At the PET-OMat-S (machine-learned potential) level, Cd3Ni in Pm-3m (same cell size and shape as PdCd3) shows an isotropic shear modulus μ (Hill approximation) of 10.65 GPa, a Young's modulus (Voigt–Reuss–Hill average) of 30.13 GPa, an elastic tensor component C11 of 62.70 GPa, an elastic tensor component C12 of 56.68 GPa, an elastic tensor component C44 of 23.01 GPa and a Poisson's ratio from the Hill-averaged bulk and shear moduli of 0.414.
At the SevenNet-l3i5 (machine-learned potential) level, Ca2CdZnO4 in P4/mmm shows an isotropic shear modulus μ (Hill approximation) of 61.72 GPa, a Young's modulus (Voigt–Reuss–Hill average) of 158.7 GPa, an elastic tensor component C11 of 201.4 GPa, an elastic tensor component C12 of 86.28 GPa, an elastic tensor component C13 of 80.25 GPa and an elastic tensor component C33 of 213.0 GPa.
At the PET-OMAD-S (machine-learned potential) level, AlF3 in Pm-3m shows an isotropic shear modulus μ (Hill approximation) of 74.76 GPa, a Young's modulus (Voigt–Reuss–Hill average) of 187.4 GPa, an elastic tensor component C11 of 299.9 GPa, an elastic tensor component C12 of 39.84 GPa, an elastic tensor component C44 of 50.71 GPa and a Poisson's ratio from the Hill-averaged bulk and shear moduli of 0.253.
According to PBE, HgZnS2 in R3m has an isotropic shear modulus μ (Hill approximation) of 21.39 GPa, a Young's modulus (Voigt–Reuss–Hill average) of 57.11 GPa, an elastic tensor component C11 of 86.87 GPa, an elastic tensor component C12 of 40.24 GPa and an elastic tensor component C13 of 39.90 GPa.
According to MACE-MPA-0 (machine-learned potential), HfMnCu2S4 in I-42m (remark: not the ground state) has an isotropic shear modulus μ (Hill approximation) of 18.05 GPa, a Young's modulus (Voigt–Reuss–Hill average) of 49.87 GPa, an elastic tensor component C11 of 85.80 GPa, an elastic tensor component C12 of 61.76 GPa, an elastic tensor component C13 of 62.95 GPa and an elastic tensor component C33 of 85.81 GPa.
According to SevenNet-l3i5 (machine-learned potential), B2 CdSr has an isotropic shear modulus μ (Hill approximation) of 14.38 GPa, a Young's modulus (Voigt–Reuss–Hill average) of 35.62 GPa, an elastic tensor component C11 of 39.44 GPa, an elastic tensor component C12 of 14.35 GPa, an elastic tensor component C44 of 15.75 GPa and a Poisson's ratio from the Hill-averaged bulk and shear moduli of 0.239.
At the MACE-MPA-0 (machine-learned potential) level, In4GaAl2Sb7 in R3m shows an isotropic shear modulus μ (Hill approximation) of 19.84 GPa, a Young's modulus (Voigt–Reuss–Hill average) of 51.70 GPa, an elastic tensor component C11 of 75.03 GPa, an elastic tensor component C12 of 29.76 GPa, an elastic tensor component C13 of 24.97 GPa and an elastic tensor component C33 of 83.71 GPa.
As measured, AlScO3 (perovskite, Pnma) has a shear modulus of 140 GPa (isotropic aggregate value), a longitudinal speed of sound of 10.08 km/s (isotropic aggregate) and a transverse speed of sound of 5.72 km/s (isotropic aggregate). According to SevenNet-l3i5 (machine-learned potential), AlScO3 in Cm has an isotropic shear modulus μ (Hill approximation) of 65.68 GPa, a Young's modulus (Voigt–Reuss–Hill average) of 173.1 GPa, a Poisson's ratio from the Hill-averaged bulk and shear moduli of 0.318, a polycrystalline longitudinal sound velocity of 8.258 km/s, a polycrystalline transverse sound velocity of 4.268 km/s and a Θ_D (elastic) of 638.7 K.
According to PET-OMAD-S (machine-learned potential), Bi4K2S7 in C2/c has an isotropic shear modulus μ (Hill approximation) of 8.14 GPa, a Young's modulus (Voigt–Reuss–Hill average) of 21.52 GPa, a Poisson's ratio from the Hill-averaged bulk and shear moduli of 0.322, a polycrystalline longitudinal sound velocity of 2.459 km/s, a polycrystalline transverse sound velocity of 1.259 km/s and a Θ_D (elastic) of 137.7 K.
According to PET-OMat-S (machine-learned potential), rock-salt SnSb in Fm-3m has an isotropic shear modulus μ (Hill approximation) of 25.27 GPa, a Young's modulus (Voigt–Reuss–Hill average) of 64.57 GPa, an elastic tensor component C11 of 124.5 GPa, an elastic tensor component C12 of 10.39 GPa, an elastic tensor component C44 of 13.60 GPa and a Poisson's ratio from the Hill-averaged bulk and shear moduli of 0.278.
At the PET-OMat-S (machine-learned potential) level, Ta2WHfSi4 in Pm shows an isotropic shear modulus μ (Hill approximation) of 96.18 GPa, a Young's modulus (Voigt–Reuss–Hill average) of 247.8 GPa, a Poisson's ratio from the Hill-averaged bulk and shear moduli of 0.288, a polycrystalline longitudinal sound velocity of 5.374 km/s, a polycrystalline transverse sound velocity of 2.933 km/s and a Θ_D (elastic) of 390.3 K.
According to MACE-MPA-0+D3(BJ) (machine-learned potential), Al2GaInSb4 in P-4m2 has an isotropic shear modulus μ (Hill approximation) of 23.13 GPa, a Young's modulus (Voigt–Reuss–Hill average) of 60.83 GPa, an elastic tensor component C11 of 92.89 GPa, an elastic tensor component C12 of 25.67 GPa, an elastic tensor component C13 of 45.47 GPa and an elastic tensor component C33 of 74.23 GPa.
At the PET-OMat-S+D3(BJ) (machine-learned potential) level, Li2GeS3 in Cc shows an isotropic shear modulus μ (Hill approximation) of 17.27 GPa and a Young's modulus (Voigt–Reuss–Hill average) of 45.18 GPa.
At the PET-OMat-S (machine-learned potential) level, rutile RuO2 shows an isotropic shear modulus μ (Hill approximation) of 108.2 GPa, a Young's modulus (Voigt–Reuss–Hill average) of 284.9 GPa, an elastic tensor component C11 of 304.7 GPa, an elastic tensor component C12 of 226.6 GPa, an elastic tensor component C13 of 189.2 GPa and an elastic tensor component C33 of 553.3 GPa.
At the PET-OMat-S (machine-learned potential) level, Cu6PtRh in P-6m2 shows an isotropic shear modulus μ (Hill approximation) of 51.52 GPa, a Young's modulus (Voigt–Reuss–Hill average) of 140.2 GPa, an elastic tensor component C11 of 244.5 GPa, an elastic tensor component C12 of 147.6 GPa, an elastic tensor component C13 of 112.0 GPa and an elastic tensor component C33 of 270.6 GPa.
At the PET-MAD-S 1.6 (machine-learned potential) level, ZnCdS2 in R3m shows an isotropic shear modulus μ (Hill approximation) of 21.77 GPa, a Young's modulus (Voigt–Reuss–Hill average) of 58.73 GPa, an elastic tensor component C11 of 96.38 GPa, an elastic tensor component C12 of 46.49 GPa, an elastic tensor component C13 of 45.35 GPa and an elastic tensor component C33 of 118.6 GPa.
At the r2SCAN+rVV10 level, SiH in P-3m1 shows an isotropic shear modulus μ (Hill approximation) of 20.81 GPa, a Young's modulus (Voigt–Reuss–Hill average) of 49.35 GPa, an elastic tensor component C11 of 124.6 GPa, an elastic tensor component C12 of 32.40 GPa and an elastic tensor component C13 of 6.58 GPa.
According to MACE-MPA-0 (machine-learned potential), Hg2Zn2S3Se in R3m has an isotropic shear modulus μ (Hill approximation) of 20.09 GPa, a Young's modulus (Voigt–Reuss–Hill average) of 53.65 GPa, an elastic tensor component C11 of 83.44 GPa, an elastic tensor component C12 of 38.26 GPa, an elastic tensor component C13 of 34.86 GPa and an elastic tensor component C33 of 106.9 GPa.
At the SevenNet-l3i5 (machine-learned potential) level, NiCoBa2Se4 in P4mm shows an isotropic shear modulus μ (Hill approximation) of 16.33 GPa, a Young's modulus (Voigt–Reuss–Hill average) of 43.92 GPa, an elastic tensor component C11 of 78.66 GPa, an elastic tensor component C12 of 49.67 GPa, an elastic tensor component C13 of 24.11 GPa and an elastic tensor component C33 of 76.23 GPa.
At the PET-OMat-S (machine-learned potential) level, NiAs-type MgTe in P63/mmc shows an isotropic shear modulus μ (Hill approximation) of 21.69 GPa, a Young's modulus (Voigt–Reuss–Hill average) of 56.29 GPa and an energy difference ΔE with respect to the wurtzite phase of 54.63 meV/atom.
According to PET-MAD-S 1.6 (machine-learned potential), InGa4P2Bi3 in R3m has an isotropic shear modulus μ (Hill approximation) of 28.11 GPa, a Young's modulus (Voigt–Reuss–Hill average) of 70.90 GPa, an elastic tensor component C11 of 88.97 GPa, an elastic tensor component C12 of 30.94 GPa, an elastic tensor component C13 of 26.09 GPa and an elastic tensor component C33 of 101.6 GPa.
At the EAM (force field) level, Al2CuAg in R3m (remark: doubtful: it relaxed to a cell whose proportions differ from the given one's by over 8%) shows an isotropic shear modulus μ (Hill approximation) of 35.37 GPa, a Young's modulus (Voigt–Reuss–Hill average) of 95.83 GPa, an elastic tensor component C11 of 166.3 GPa, an elastic tensor component C12 of 88.50 GPa, an elastic tensor component C13 of 78.59 GPa and an elastic tensor component C33 of 166.2 GPa.
According to SevenNet-0 (machine-learned potential), AlPtMo6 in P-4m2 has an isotropic shear modulus μ (Hill approximation) of 79.13 GPa, a Young's modulus (Voigt–Reuss–Hill average) of 214.8 GPa, an elastic tensor component C11 of 447.9 GPa, an elastic tensor component C12 of 158.5 GPa, an elastic tensor component C13 of 153.0 GPa and an elastic tensor component C33 of 435.8 GPa.
At the SevenNet-l3i5 (machine-learned potential) level, rock-salt SrS in Fm-3m shows an isotropic shear modulus μ (Hill approximation) of 26.32 GPa, a Young's modulus (Voigt–Reuss–Hill average) of 66.70 GPa, an elastic tensor component C11 of 97.84 GPa, an elastic tensor component C12 of 22.66 GPa, an elastic tensor component C44 of 20.67 GPa and a Poisson's ratio from the Hill-averaged bulk and shear moduli of 0.267.